First-principles data

Crystal & Symmetry & Functional & Density of electronic states g(E) within roughly 0.4 eV on either side of the Fermi level [states/eV per atom] \\
\hline
cubic Pt7Cu & No. 225 & WC & 1.191 \\